amorphous InGaO_x (In/Ga = 1/2), In atom (neighbours O at 2.09, 2.18, 2.20 and 2.42 Å; nearest metal Ga at 3.09 Å; 2.07 Å from the defect) with the most spin in its sphere at an O vacancy (charge +1; the missing O was bonded to 1 In and 2 Ga; nearest metals In at 2.1 Å, Ga at 2.3 Å, Ga at 2.4 Å, In at 3.1 Å and Ga at 3.5 Å)
functional: r²SCAN
remark: a learned potential made the glass; this form is never the stable one in HSE06
spin-up minus spin-down s-electron count in the atomic PAW sphere: 0.197 electrons
spin-up minus spin-down p occupancy of the atom's PAW sphere: 0.086 electrons
l = 2 spin population in the atom's PAW augmentation sphere: -0.002 electrons

amorphous InZnO_x (In/Zn = 1/1), O atom (neighbours Zn at 1.91 Å (which has 4 O), Zn at 2.06 Å (4 O), In at 2.10 Å (5 O), In at 2.27 Å (6 O); H at 2.20 Å; 2.2 Å from the defect) at interstitial H (charge 0; as H on metal; nearest metals Zn at 1.6 Å, Zn at 1.9 Å, In at 2.4 Å, Zn at 3.1 Å and Zn at 3.2 Å)
functional: HSE06 on r2SCAN geometries
remark: a learned potential made the glass; the structure isn't a minimum in HSE06; this form is never the stable one in HSE06
spin-up minus spin-down s-electron count in the atomic PAW sphere: 0.004 electrons
spin-up minus spin-down p occupancy of the atom's PAW sphere: 0.138 electrons

low-density amorphous InGaZnO4 (5.24 g/cm³), O atom (neighbours Zn at 1.93 Å (which has 4 O), Ga at 1.94 Å (3 O), In at 2.23 Å (5 O), In at 2.27 Å (6 O); 3.09 Å from the defect) at an O vacancy holding one H (charge 0; as H on metal; the missing O was bonded to 2 Ga and 1 Zn; nearest metals Ga at 1.8 Å, Ga at 2.0 Å, Zn at 2.3 Å, In at 3.4 Å and In at 3.9 Å)
functional: LAK on r2SCAN geometries
remark: a learned potential made the glass; it may ionize in a larger cell; this form is never the stable one in HSE06
spin-up minus spin-down s-electron count in the atomic PAW sphere: 0.005 electrons
spin-up minus spin-down p occupancy of the atom's PAW sphere: 0.033 electrons

amorphous phase of In-Ga-Zn-O with 3:2:1 cation stoichiometry, O atom (neighbours Ga at 1.84 Å (which has 3 O), Zn at 1.93 Å (4 O), In at 2.15 Å (5 O); 3.18 Å from the defect) at an O vacancy (charge +1; the missing O was bonded to 2 In, 1 Ga and 1 Zn; nearest metals Ga at 2.0 Å, Zn at 2.5 Å, In at 2.7 Å, In at 3.1 Å and In at 3.6 Å)
functional: r²SCAN
remark: a learned potential made the glass; it may ionize in a larger cell; this form is never the stable one in HSE06
spin-up minus spin-down s-electron count in the atomic PAW sphere: 0.008 electrons
spin-up minus spin-down p occupancy of the atom's PAW sphere: 0.041 electrons

amorphous phase of In-Ga-Zn-O with 2:1:1 cation stoichiometry, Zn atom (neighbours O at 1.92, 1.95, 2.06 and 2.07 Å; H at 1.90 Å; nearest metal Zn at 3.04 Å; 1.9 Å from the defect) at interstitial H (charge 0; as H on metal; nearest metals Zn at 1.8 Å, Zn at 1.9 Å, In at 2.0 Å, Zn at 2.4 Å and Ga at 3.2 Å)
functional: r²SCAN
remark: a learned potential made the glass; this form is never the stable one in HSE06
spin-up minus spin-down s-electron count in the atomic PAW sphere: -0.004 electrons
spin-up minus spin-down p occupancy of the atom's PAW sphere: -0.004 electrons
l = 2 spin population in the atom's PAW augmentation sphere: 0.037 electrons

amorphous phase of In-Ga-Zn-O with 5:1:6 cation stoichiometry, In atom (neighbours O at 2.18, 2.19, 2.21, 2.24 and 2.26 Å; nearest metal Zn at 3.16 Å; 4.48 Å from the defect) at interstitial H (charge 0; as H on metal; nearest metals Zn at 1.8 Å, Zn at 1.8 Å, Zn at 1.8 Å, In at 2.9 Å and Zn at 3.3 Å)
functional: LAK on r2SCAN geometries
remark: a learned potential made the glass; the structure isn't a minimum in HSE06; this form is never the stable one in HSE06
spin-up minus spin-down s-electron count in the atomic PAW sphere: -0.002 electrons
spin-up minus spin-down p occupancy of the atom's PAW sphere: 0.000 electrons
l = 2 spin population in the atom's PAW augmentation sphere: 0.001 electrons

amorphous GaZnO_x (Ga/Zn = 1/5), Zn atom (neighbours O at 1.97, 1.97 and 2.27 Å; nearest metal Zn at 2.62 Å; 1.92 Å from the defect) with the most spin in its sphere at an O vacancy holding one H (charge 0; as H on metal; the missing O was bonded to 4 Zn; nearest metals Zn at 1.9 Å, Zn at 1.9 Å, Zn at 1.9 Å, Zn at 2.7 Å and Zn at 2.9 Å)
functional: LAK on r2SCAN geometries
remark: a learned potential made the glass; it may ionize in a larger cell; this form is never the stable one in HSE06
spin-up minus spin-down s-electron count in the atomic PAW sphere: 0.087 electrons
spin-up minus spin-down p occupancy of the atom's PAW sphere: 0.061 electrons
l = 2 spin population in the atom's PAW augmentation sphere: 0.005 electrons

amorphous phase of In-Ga-Zn-O with 1:4:1 cation stoichiometry, In atom (neighbours O at 2.15, 2.16, 2.17, 2.23, 2.26 and 2.34 Å; nearest metal Ga at 3.10 Å; 4.9 Å from the defect) at an O vacancy holding one H (charge 0; as H on metal; the missing O was bonded to 2 Ga and 1 Zn; nearest metals Ga at 1.7 Å, Ga at 2.0 Å, Zn at 2.2 Å, Ga at 3.3 Å and Ga at 3.3 Å)
functional: LAK on r2SCAN geometries
remark: a learned potential made the glass; it may ionize in a larger cell; this form is never the stable one in HSE06
spin-up minus spin-down s-electron count in the atomic PAW sphere: 0.009 electrons
spin-up minus spin-down p occupancy of the atom's PAW sphere: 0.002 electrons
l = 2 spin population in the atom's PAW augmentation sphere: 0.000 electrons

amorphous phase of In-Ga-Zn-O with 1:1:2 cation stoichiometry, Zn atom (neighbours O at 1.97, 2.00, 2.04 and 2.05 Å; H at 2.11 Å; nearest metal Zn at 2.85 Å; 2.11 Å from the defect) at interstitial H (charge 0; as H on metal; nearest metals Zn at 1.6 Å, Zn at 2.1 Å, Zn at 2.8 Å, Zn at 3.2 Å and In at 3.3 Å)
functional: LAK on r2SCAN geometries
remark: a learned potential made the glass; the structure isn't a minimum in HSE06; this form is never the stable one in HSE06
spin-up minus spin-down s-electron count in the atomic PAW sphere: -0.005 electrons
spin-up minus spin-down p occupancy of the atom's PAW sphere: -0.005 electrons
l = 2 spin population in the atom's PAW augmentation sphere: 0.022 electrons

amorphous phase of In-Ga-Zn-O with 1:3:2 cation stoichiometry, Ga atom (neighbours O at 1.82, 1.85, 1.86 and 1.91 Å; nearest metal Zn at 3.13 Å; 4.74 Å from the defect) at an O vacancy holding one H (charge 0; as H on metal; the missing O was bonded to 2 In and 1 Ga; nearest metals In at 1.7 Å, In at 2.0 Å, Ga at 2.2 Å, Zn at 3.4 Å and Zn at 3.5 Å)
functional: LAK on r2SCAN geometries
remark: a learned potential made the glass; this form is never the stable one in HSE06
spin-up minus spin-down s-electron count in the atomic PAW sphere: 0.002 electrons
spin-up minus spin-down p occupancy of the atom's PAW sphere: 0.002 electrons
l = 2 spin population in the atom's PAW augmentation sphere: 0.001 electrons

amorphous phase of In-Ga-Zn-O with 2:3:1 cation stoichiometry, Zn atom (neighbours O at 1.94, 1.94 and 1.96 Å; nearest metal Zn at 2.57 Å; 1.88 Å from the defect) at an O vacancy (charge +1; the missing O was bonded to 1 In, 1 Ga and 2 Zn; nearest metals Zn at 1.9 Å, Zn at 1.9 Å, Ga at 2.0 Å, In at 2.4 Å and In at 3.3 Å)
functional: HSE06 on r2SCAN geometries
remark: a learned potential made the glass; the structure isn't a minimum in HSE06; this form is never the stable one in HSE06
spin-up minus spin-down s-electron count in the atomic PAW sphere: 0.055 electrons
spin-up minus spin-down p occupancy of the atom's PAW sphere: 0.060 electrons
l = 2 spin population in the atom's PAW augmentation sphere: 0.009 electrons

amorphous phase of In-Ga-Zn-O with 2:1:2 cation stoichiometry, In atom (neighbours O at 2.08, 2.09, 2.11, 2.28 and 2.31 Å; nearest metal Ga at 3.06 Å; 3.32 Å from the defect) at interstitial H (charge 0; as H on metal; nearest metals Zn at 1.7 Å, Zn at 2.8 Å, Ga at 2.9 Å, In at 3.2 Å and In at 3.3 Å)
functional: r²SCAN
remark: a learned potential made the glass; the structure isn't a minimum in HSE06; this form is never the stable one in HSE06
spin-up minus spin-down s-electron count in the atomic PAW sphere: -0.001 electrons
spin-up minus spin-down p occupancy of the atom's PAW sphere: -0.001 electrons
l = 2 spin population in the atom's PAW augmentation sphere: 0.000 electrons